DFT results

Within PBEsol, Nb2Ta2CN3 (space group Amm2) is found to have a formation energy per atom of -1.09 eV/atom. Within PBEsol, RhMgKH6 (space group F-43m) (remark: doubtful: two programs disagree under PBEsol) is found to have a hole effective mass m_h* harmonically averaged over directions of 1.784 m_0.